{"compound": "MoPt3Pd3", "space_group": "P63/m", "system": "(0001) surface, 11.2 Å film", "method": "r2SCAN meta-GGA", "electron work function [eV]": 5.16}
{"compound": "TaAuAl", "space_group": "P4/nmm", "system": "(001) surface, 8.7 Å film", "method": "TASK", "density of states within about 0.2 eV of the Fermi energy [states/eV per atom]": 0.386}
{"compound": "CdHg6Te7", "space_group": "#8", "system": "neutral Te vacancy (site 7 of 7), 42-atom cell, chemical potentials of the pure elements", "method": "DFT (PBEsol)", "ΔEf [eV]": 1.62}
{"compound": "BaMgAuZn", "space_group": "#160", "system": "neutral Au vacancy, 32-atom supercell", "method": "DFT (PBEsol)", "density of states within about 0.4 eV of the Fermi energy [states/eV per atom]": 0.617}
{"compound": "CsAsH2", "space_group": "#8", "system": "neutral As vacancy, 48-atom supercell", "method": "TPSSh", "remark": "doubtful", "total magnetization of the cell [Bohr magnetons]": 1}
{"compound": "KCrO2 (11-20) surface", "space_group": "#194", "system": "film 6.1 angstroms in thickness", "method": "HSEsol", "remark": "not the ground state", "max. atomic spin moment ms [Bohr magnetons]": 2.615}
{"compound": "La2GaAl5", "space_group": "Amm2", "system": "(010) surface, 16.5 Å film", "method": "r2SCAN+SOC", "remark": "doubtful: it includes the strain energy of another functional's geometry", "surface energy σ [J/m2]": 1.21}
{"compound": "Cu2HgSiSe2Te2", "space_group": "#42", "method": "PET-OMat-S (machine-learned potential)", "frequency of the lowest Γ-point optical mode (negative values denote imaginary frequencies) [1/cm]": 26.37}
{"compound": "MgIrGe", "space_group": "#189", "method": "DFT (PBEsol)", "elastic constant C44 [GPa]": 45.58, "Poisson's ratio νH in the Hill approximation": 0.336, "aggregate compressional wave velocity VP [km/s]": 4.756, "transverse elastic wave velocity in the polycrystal [km/s]": 2.363, "elastic Debye temperature θD [K]": 314.7}
{"compound": "Cs2RbScF6", "space_group": "#225", "method": "SevenNet-0 (machine-learned potential)", "average volume per atom [Å^3/atom]": 21.6}
{"compound": "Ta2Pd4AgHg2", "space_group": "#12", "method": "DFT (PBEsol)", "density of states within about 0.4 eV of the Fermi energy [states/eV per atom]": 0.593, "ΔE_mix vs. C2/m Ta2Pd4Hg3 and C2/m Ta2Pd4Ag3 [meV per atom]": 1.218}
{"compound": "CaNiGe", "space_group": "P4/nmm", "system": "(100) surface, 10.3 Å film", "method": "SCAN+rVV10", "density of states within about 0.2 eV of the Fermi energy [states/eV per atom]": 0.765}
{"compound": "La4InGa2", "space_group": "#166", "method": "HSE06 hybrid DFT", "remark": "doubtful: it includes the strain energy of another functional's geometry", "E_form [eV atom⁻¹]": -0.49}
{"compound": "Cu6CrO8", "space_group": "#225", "system": "neutral F at an interstitial site, 30-atom supercell", "method": "r2SCAN meta-GGA", "remark": "doubtful: the cells may be in different spin or electronic states, so their differences needn't come from the stated change", "density of states within about 0.4 eV of the Fermi energy [states/eV per atom]": 0.216, "near-EF spin polarization [%]": 15.29, "total magnetization of the cell [Bohr magnetons]": 5.084, "max. atomic spin moment ms [Bohr magnetons]": 2.407}
{"compound": "Ta3C2N", "space_group": "Ama2", "method": "HSE06 hybrid DFT", "density of states within about 0.4 eV of the Fermi energy [states/eV per atom]": 0.309}
{"compound": "Ta5VNi2", "space_group": "#115", "method": "SOGGA", "average volume per atom [Å^3/atom]": 15.3}